rev-vdW-DF2 predicts that the splitting of an adsorbed H2 molecule into 2 H adatoms on I-precovered Ir(111), I coverage 5.8 nm⁻² (1.03 nm² surface supercell) (remark: this method missed its lab check on clean surfaces' barriers; no saddle, as the path falls straight to the products; the top lies below the separated reactants or products) has a proposed-path peak energy vs. separately adsorbed products of 0.82 eV and a highest energy on the proposed pathway, relative to the vapour-phase reactant of -0.14 eV.
optB88-vdW//rev-vdW-DF2 gives the reaction Si3H8* → SiH3SiHSiH3* + H* on Ni/Si-terminated NiSi(111) precovered with 0.6 iPr-dad per nm² (1.54 nm² cell, iPr-dad: 1,4-diisopropyl-1,4-diazabutadiene) (remark: the same calculation in rev-vdW-DF2 missed its lab check on clean surfaces' barriers; getting through the layer probably has a higher barrier; no saddle, as the path falls straight to the products) a proposed-path peak energy vs. separately adsorbed products of 1.45 eV and a highest energy on the proposed pathway, relative to the vapour-phase reactant of -0.64 eV.
rev-vdW-DF2 predicts that HCl(ad) → Cl(ad) + H(ad) on the Si-terminated Mo3Si(110) slab pre-dosed with 11.8 N per nm² (1.35 nm² surface supercell) (remark: this method missed its lab check on clean surfaces' barriers; the surface itself rearranges; the layer rearranges into a higher form than its reference, and a lower one may exist; the layer has a lower arrangement that the search missed; counts from the reactant's rearranged layer; the top may be too high, as its layer is in a higher form than the reactant's; may include a further rebuilding of the surface; the barrier may be far too high, as the top wasn't joined to the reactant; no saddle, as the path falls straight to the products) has a proposed-path peak energy vs. separately adsorbed products of 3.53 eV.